DFT results

BST50 in Pm by DFT (PBE) -> a-axis lattice constant 4.034 angstrom, b 3.962 angstrom, lattice parameter c 8.058 angstrom, density ρ 5.372 g/cm3, ⟨dNN⟩ 2.063 angstrom, β (conventional cell) 90.35 degrees
Nb3Hf2C5 in R-3m by r2SCAN+rVV10 -> calculated band-gap energy 0.0 eV